Calculated properties

SiH2(NEt2)2 adsorbed on TiN(111), with a full layer of O in the places of the next N, adsorbed without dissociation, 0.68/nm² | r²SCAN+rVV10 (remark: an idealized termination; at best metastable, as a reacted form is lower in r2SCAN+rVV10; a bond of the surface opens) | shortest bond from adsorbate N to surface Ti: 2.12 angstrom | largest change in Si–N bond distance upon adsorption: 0.138 angstrom | largest change in C–N bond distance upon adsorption: 0.050 angstrom | largest change in Si–H bond distance upon adsorption: -0.010 angstrom